First-principles data

Q: What does LDA give for La-doped, O-deficient anatase TiO2 (2 La_Ti + 1 V_O in 8 f.u.) (most stable configuration found, fully relaxed cell, P1 symmetry, ideal anatase axes with a ≤ b) (remark: the same calculation in r2SCAN+rVV10 missed its lab check; the anatase cell is probably only metastable; the anatase cell is partly reconstructed)?
A: The soft phonon frequency for polarization along b is 521 cm^-1, the soft-mode wavenumber along c is 585 cm^-1, the fractional soft-mode contribution to ε_ion along b is 0.12 and the ratio of the soft-mode dielectric strength to the ionic permittivity along c is 0.14.

Task: estimate the r2SCAN+rVV10 result for bare W(110) following bromine adsorption, 14.2 × 10¹⁴ cm⁻² Br added (surface area of 0.85 nm² per cell) (remark: a rebuilt layer, which a real surface needn't reach; from a provisional projection).
Answer: avg. ICOHP (W–W back bonds, intact), before modification, surface W binding 2 added Br -2.60 eV and mean ICOHP of the intact W–W back bonds after modification, for surface W bonded to 2 added Br -2.48 eV

Task: estimate the LDA + Landauer transport result for Co substituting for Al at the Σ3 (112)[1-10] symmetric tilt grain boundary in L12 Al3Sc (0.61 solute atoms per nm²) (remark: the same calculation in r2SCAN missed its lab check on pure metals' clean boundaries; what a magnetic solute adds depends strongly on the functional; the functionals differ on the solute's moment; may not be converged; its magnetic state is unsure).
Answer: spin-up resistance-area product 3.88 fΩ m² and spin-down resistance-area product 3.88 fΩ m²

Q: What does HSE06 on r2SCAN geometries give for Ge on Ga's site at the Ga core of the 90° Shockley partial in GaAs (space group F-43m) (Burgers vector 1/6⟨112⟩, line along ⟨110⟩, glide plane (111), core structure: glide set, with the double-period reconstruction, one defect per 16.0 Å of line) (remark: not checked against measurements)?
A: The most stable charge state at the dislocation core with the Fermi level at mid-gap is 1 e and the thermodynamically stable defect charge state in bulk, midgap Fermi level is 1 e.

Q: What does r2SCAN+rVV10 give for OH adsorbed on TiN(111), with a full layer of F in the places of the next N (coverage 1.08 per nm², intact) (remark: an idealized termination; at best metastable, as a reacted form is lower in r2SCAN+rVV10; a bond of the surface opens)?
A: The substrate deformation energy E_def,sub is 2.46 eV, the deformation energy of the adsorbate is 0.01 eV, the E_int between the deformed adsorbate and surface is -5.89 eV, the nonlocal vdW term of the adsorption energy is -0.16 eV, the zero-point vibrational energy difference upon adsorption is 0.15 eV and the maximum harmonic frequency of the adsorbate is 3754 cm^-1.

Q: What does r2SCAN give for polar orthorhombic (Pca21) Hf0.75Zr0.25O2 with Y on 12.5% of the cation sites and compensating vacancies on 3.12% of the O sites (zero stress, single Hf21Zr7Y4O62 SQS, homogeneous polarization switching via the tetragonal phase) (remark: the same calculation in r2SCAN+rVV10 missed its lab check; real films switch at far lower fields)?
A: The intrinsic coercive field from the maximum slope of the switching path, forward is 8.8 MV/cm and the intrinsic coercive field from max. dE/dP along the path, backward switching is 2.4 MV/cm.

Q: What does ωB97M-V//ωB97X-D3(BJ) give for the gas-phase dissociative electron attachment e⁻ + AsCl2(NiPr2) → AsCl(NiPr2) + Cl⁻ (remark: not checked against measurements)?
A: The thermodynamic energy threshold E_thr at 0 K is -0.24 eV.

Q: What does r2SCAN+rVV10 give for polar orthorhombic (Pca21) Hf0.5Zr0.5O2 with Mg on 6.25% of the cation sites and W on 6.25% of the cation sites (stress-free, one quasi-random Hf14Zr14Mg2W2O64 cell, uniform polarization reversal with oxygen crossing the cation planes, through Pbcm) (remark: not checked against measurements)?
A: The energy barrier for polarization reversal is 134.5 meV per formula unit, the ΔE(reversed − initial), same dopant site occupancy is 2.7 meV per formula unit and the switched charge density along c divided by two (Ps) is 68.8 μC cm⁻².